Task: estimate the HSE06 on r²SCAN geometries result for a Zn atom (bonded to 3 O at 1.88 to 1.99 Å) in a-In–Ga–Zn–O with cation ratio In:Ga:Zn = 2:1:3 (undefected host, quenched structure no. 3) (remark: such values missed their lab check; a learned potential made the glass).
Answer: quadrupole coupling C_Q of ⁶⁷Zn 50.1 MHz